Simulation summary

Ti2VSi3 in Amm2, orthorhombic, -1.6% biaxial strain parallel to (100) / r2SCAN / lowest q = 0 optical phonon frequency ν_opt (minus sign if imaginary) 168.5 cm-1
AuCoP in F-43m, cubic / r2SCAN / lowest q = 0 optical phonon frequency ν_opt (minus sign if imaginary) 153.6 cm-1
Sc2PbHfO6 in R3, rhombohedral, constrained to the Sc2PbTiO6 lattice / r2SCAN / lowest q = 0 optical phonon frequency ν_opt (minus sign if imaginary) 90.89 cm-1 / orientationally averaged electronic relative permittivity ε_r,∞ 4.995 / direction-averaged n(0) 2.235 / double refraction (n_e − n_o) -0.049
BaCuPF in P4/nmm, tetragonal, constrained to the BaMnPF lattice / MACE-MPA-0 (machine-learned potential) (remark: doubtful: it relaxed to a cell whose proportions differ from the given one's by over 8%) / lowest q = 0 optical phonon frequency ν_opt (minus sign if imaginary) 60.98 cm-1
ordered In0.5Ga0.5As0.25Sb0.75 in Pmm2, orthorhombic, -2% biaxial strain parallel to (100) / r2SCAN / lowest q = 0 optical phonon frequency ν_opt (minus sign if imaginary) 39.50 cm-1
ordered Sc0.5In0.5N in P4/nmm, tetragonal / MACE-MPA-0+D3(BJ) (machine-learned potential) / lowest q = 0 optical phonon frequency ν_opt (minus sign if imaginary) 105.3 cm-1
RbHgF in P4/nmm, tetragonal / PBEsol+D3 (remark: doubtful: it relaxed to a cell whose proportions differ from the given one's by over 8%) / lowest q = 0 optical phonon frequency ν_opt (minus sign if imaginary) 35.86 cm-1
MoN in P6_3/mmc, hexagonal, +1.2% biaxial strain parallel to (11-20) / PBEsol / lowest q = 0 optical phonon frequency ν_opt (minus sign if imaginary) 106.8 cm-1
PbGe2 in Imm2 / PBEsol / lowest q = 0 optical phonon frequency ν_opt (minus sign if imaginary) 32.81 cm-1
SbAlPAs in P-4m2, tetragonal / r2SCAN / lowest q = 0 optical phonon frequency ν_opt (minus sign if imaginary) -93.92 cm-1
MgTiCuPt in F-43m, cubic / PBEsol / lowest q = 0 optical phonon frequency ν_opt (minus sign if imaginary) 94.13 cm-1 / λ_e-ph 0.525 / conduction-electron mean free path at 300 K 2.690 nm
ordered CdS0.4Se0.6 in I-4m2, tetragonal / PBEsol / lowest q = 0 optical phonon frequency ν_opt (minus sign if imaginary) 34.66 cm-1 / directionally averaged lattice thermal conductivity κ_L at 300 K 7.680 W/(m K) / phonon thermal conductivity perpendicular to the c-axis at 300 K 8.209 W/(m K) / lattice thermal conductivity (κ_xx + κ_yy + κ_zz)/3 at 300 K with one isotope per element 7.895 W/(m K)
Ga3N2Sb in Cm / r2SCAN / lowest q = 0 optical phonon frequency ν_opt (minus sign if imaginary) 60.73 cm-1
ordered Cd0.5Hg0.25Mg0.25Te in Pmm2, orthorhombic / HISS / lowest q = 0 optical phonon frequency ν_opt (minus sign if imaginary) 29.59 cm-1
zincite (ZnO) / LDA / lowest q = 0 optical phonon frequency ν_opt (minus sign if imaginary) 87.49 cm-1
HfZr2C3 in P3m1, +1.6% biaxial strain in the (0001) plane / SevenNet-l3i5 (machine-learned potential) / lowest q = 0 optical phonon frequency ν_opt (minus sign if imaginary) 80.15 cm-1
KLuO2 in P6_3/mmc, hexagonal, sheared by +6.75% between the [1-100] and [11-20] axes / HSE06 / lowest q = 0 optical phonon frequency ν_opt (minus sign if imaginary) 38.81 cm-1
Ga5NP3As in Imm2, orthorhombic / PET-OMAD-S (machine-learned potential) / lowest q = 0 optical phonon frequency ν_opt (minus sign if imaginary) 63.83 cm-1 / directionally averaged lattice thermal conductivity κ_L at 300 K 17.20 W/(m K) / lattice thermal conductivity (κ_xx + κ_yy + κ_zz)/3 at 300 K with one isotope per element 17.54 W/(m K)
MgNb2Ni3 in P4/mmm, tetragonal, +0.8% biaxial strain parallel to (001) / r2SCAN / lowest q = 0 optical phonon frequency ν_opt (minus sign if imaginary) 96.65 cm-1
ordered Mg0.2Cd0.4Zn0.4Se in R3m, rhombohedral / PET-MAD-S 1.6 (machine-learned potential) / lowest q = 0 optical phonon frequency ν_opt (minus sign if imaginary) 28.20 cm-1 / directionally averaged lattice thermal conductivity κ_L at 300 K 5.528 W/(m K) / phonon thermal conductivity perpendicular to the c-axis at 300 K 6.378 W/(m K) / lattice thermal conductivity (κ_xx + κ_yy + κ_zz)/3 at 300 K with one isotope per element 5.724 W/(m K)
Ba2LaNbO6 in R-3, rhombohedral / r2SCAN / lowest q = 0 optical phonon frequency ν_opt (minus sign if imaginary) 29.54 cm-1 / orientationally averaged electronic relative permittivity ε_r,∞ 4.487 / direction-averaged n(0) 2.118 / double refraction (n_e − n_o) -0.025
ordered Sc3Si0.5Ge0.5C in Fm-3m, cubic, +1.6% biaxial strain parallel to (001) / PBEsol / lowest q = 0 optical phonon frequency ν_opt (minus sign if imaginary) 80.55 cm-1
GeTe2 in P-3m1 / PBEsol / lowest q = 0 optical phonon frequency ν_opt (minus sign if imaginary) 110.1 cm-1
Fe3GeAl2 in P4/mmm / PBEsol / lowest q = 0 optical phonon frequency ν_opt (minus sign if imaginary) 155.1 cm-1